Simulation summary

crystal & space group & theory & width of the fully spin-polarized energy window below the VBM [eV] & width of the fully spin-polarized energy window above the CBM [eV] \\
\hline
Sr2AmNbO6 & P21/c & DFT-r2SCAN & 2.56 & 1.04 \\
Ca1 F8 Na2 Pu1 & I-4m2 & r²SCAN+U & 1.24 & 1.00 \\